{"compound": "Ge₃C(112̄0) surface", "space_group": "No. 166", "system": "9.1 Å thick film", "method": "DFT (PBEsol)", "surface energy [J/m2]": 0.65}
{"compound": "Zr₃Ti₂Ag(101) surface", "space_group": "No. 123", "system": "11.9 Å thick film", "method": "DFT (PBEsol)", "surface energy [J/m2]": 1.83}